Formula	System	Method	Remark	Energy relative to the polar Pca21 phase [meV per formula unit]
Ga-doped tetragonal (P42/nmc) Hf0.25Zr0.75O2 with Ga on 12.5% of cation sites and compensating vacancies on 3.12% of O sites	stress-free, one quasi-random Zr21Hf7Ga4O62 cell	PBEsol	the same calculation in r2SCAN+rVV10 missed its lab check; the polar phase is strongly distorted; the tetragonal cell is distorted, and is tetragonal only on average	-34.4